First-principles data

| Formula | Case | Functional | Ca–N(ammine) Wiberg bond order | Wiberg bond index (WBI) between Ca and the hydroxo ligand | Wiberg bond order between Ca and coordinated water |
|---|---|---|---|---|---|
| aqueous [Ca(NH₃)(OH)(H₂O)₄]⁺ ion | singlet octahedral complex | ωB97M-V/SMD//B3LYP-D4 with no outer waters | 0.08 | 0.11 | 0.06 |